DFT results

crystal  space group  system  theory  remark  result
h-BN  P63/mmc  -3% biaxial strain in the (0001) plane  rev-vdW-DF2  doubtful  hole effective mass (harmonic mean over directions) 0.893 mₑ
CaZrMn2Co2  Imm2  +1% biaxial strain in the (001) plane  GGA-PBEsol  -  a-axis lattice constant 5.029 Å; b-axis length 5.109 Å; c 6.766 Å; density 6.858 g/cm^3; average nearest-neighbour interatomic distance 2.568 Å; shortest center-to-vertex distance in the Zr coordination polyhedron 2.791 Å